Computed values

initially bare cubic TaN(100), then modified (N replaced by 3 F: 5.2 per nm²), recoil ejection of F from the surface, kick along the outward normal to the F atom, which has 2 F-Ta bonds to the surface and is outermost, 0.77 nm² cell at 0 K; r²SCAN molecular dynamics (remark: not checked against measurements; the fragment may still share charge with the slab where its flight was stopped); est. post-escape outward K.E. of F (recoil energy 6.396 eV): 0.24 eV
initially bare Al(110), then modified (added F: 17.8 per nm²), recoil ejection of F from the surface, kick along the outward normal to the F atom, which has 2 F-Al bonds to the surface and is outermost, 0.90 nm² cell at 0 K; r²SCAN molecular dynamics (remark: not checked against measurements); est. post-escape outward K.E. of F (recoil energy 11.46 eV): 2.11 eV
(101) face of low-cristobalite SiO2 carrying 4.9 F atoms per nm², recoil ejection of F from the surface, F on top of the slab with 1 F-Si bond to the surface, kicked 50° off the outward normal along a random unobstructed azimuth, 1.63 nm² lateral cell, 0 K; r²SCAN molecular dynamics (remark: not checked against measurements); est. post-escape outward K.E. of F (recoil energy 8.901 eV): 0.19 eV; est. post-escape outward K.E. of F (recoil energy 9.567 eV): 0.28 eV; est. post-escape outward K.E. of F (recoil energy 11.49 eV): 0.88 eV; est. post-escape outward K.E. of F (recoil energy 15.84 eV): 2.67 eV